r2SCAN meta-GGA gives the (1 0 0) surface of PdCo2Ge2 in P4/mbm (6.8 Å thick film) a net moment of 0.48 μB per atom.

PET-OMAD-S (machine-learned potential) predicts that substitutional W on the Ca site in MgZn2-type CaCd2 (1/12 substitution) has a substitution energy of 5.01 eV.

HSE06 hybrid DFT gives a neutral Ga monovacancy (site 2 of 3) in Ga3BN2P2 in P3m1 (32-atom supercell, elemental reference states) (remark: doubtful: it includes the strain energy of another functional's geometry) a defect formation energy of 1.18 eV.

DFT (PBEsol) predicts that a neutral Y monovacancy in Mg2YPd4Sn in R-3m (32 atoms/cell) has a density of states within about 0.4 eV of the Fermi level of 0.385 states/eV per atom.

PBEsol+D3(BJ) gives the (0 1 0) surface of SrHOI in Pnma (4.2 Å thick film) an electron affinity of 1.11 eV.

SCAN+rVV10 gives the (1 1 0) surface of wolframite-type FeMoO4 (10.7 Å thick film) (remark: doubtful) a work function of 5.60 eV.

DFT (PBEsol) predicts that the (0 1 0) surface of Al2PN in Cm (15.6 Å thick film) has an electron affinity of 3.28 eV.

HSE06 hybrid DFT predicts that In3Ti2SnO6 in C2/m (remark: doubtful: the cell isn't fully relaxed) has a volume of 14.7 Å³ per atom.

DFT (PBEsol) predicts that Nb substituting for Zr (16-fold site) in Zr2CoGa in P21/m (1 in 16) has a density of states within about 0.4 eV of the Fermi level of 0.870 states/eV per atom.

optPBE-vdW gives a neutral Bi self-interstitial in HfPd9Bi2 in P4/mmm (24-atom supercell, elemental reference states) (remark: doubtful: it includes the strain energy of another functional's geometry) a defect formation energy of 4.27 eV.

HSE06 hybrid DFT predicts that the (1 0 0) surface of La2Rh2In in P4/mbm (11.4 Å thick film) has a theoretical band gap of 0.00 eV.

HSE06 hybrid DFT gives the (10-10) surface of Y3AuZn2 in P-3m1 (13.0 Å thick film) a theoretical band gap of 0.00 eV.

r2SCAN meta-GGA gives a neutral Sr monovacancy (4-fold site) in Sr4ZnIn in P4/mmm (24-atom supercell, elemental reference states) (remark: doubtful: a label or description may not fit the structure that was computed) a defect formation energy of 1.51 eV.

DFT (PBEsol) gives the (11-20) surface of Zr2TiVN4 in R3m (7.7 Å thick film) a surface energy of 2.62 J/m².

HSEsol predicts that Ti6TlSnC2 in Fm-3m has a bulk modulus of 177 GPa.

r2SCAN meta-GGA predicts that Nb substituting for Ta in Ta4CuTe4Se4 in I-4m2 (1 in 8) has a substitution energy of -0.29 eV.

DFT (PBEsol) gives TaNbAs2 in Pc a shear modulus (Hill average) of 100.9 GPa, a Young's modulus (Hill average) of 255.9 GPa, a highest zone-centre vibration of the computed cell of 295.7 cm⁻¹, a Poisson's ratio (Hill average) of 0.268, a longitudinal speed of sound in a polycrystal of 5.560 km/s and a transverse speed of sound in a polycrystal of 3.130 km/s.

r2SCAN meta-GGA predicts that a (100) film of Pd5Au7 (about 13 Å thick ({10-12} on the underlying hexagonal axes), with Cd for the outermost Au) has a work function of 4.79 eV.

r2SCAN meta-GGA gives CuAgSn2Zn2Mn2Se8 in C2 (remark: doubtful: it includes the strain energy of another functional's geometry) an energy of mixing from CuSnZnMnSe4 and AgSnZnMnSe4 in the I-4 structure of 0.593 meV/atom.

r2SCAN meta-GGA gives substitutional vanadium on the Si site (site 2 of 4) in SiO2 in P1 (1/16 substitution) a net spin moment of the cell of 1 μB and a largest spin moment on one atom of 0.938 μB.

PET-OMat-S (machine-learned potential) gives Ti2Co6B in Fm-3m (remark: without LO-TO splitting) a top optical phonon of 697 cm⁻¹.

DFT (PBEsol) gives a neutral O self-interstitial in Ba2MgSbO6 in Fm-3m (30-atom supercell, elemental reference states) a defect formation energy of 1.33 eV.

HISS+SOC predicts that the (0 1 0) surface of Y5TiN6 in C2/m (5.0 Å thick film) has a theoretical band gap of 0.00 eV.

WC gives the (10-10) surface of MoBiF6 in R-3 (4.9 Å thick film) an ionization potential of 4.89 eV.